First-principles data

Calculations on Sc3Mn2Sb3 (space group P63/mcm) with DFT-PBE yield a maximum spin magnetic moment on a single atom of 3.310 μ_B. Calculations on γ-indium monoselenide with PBE+D3(BJ) yield a volume of 29.3 Å³ per atom.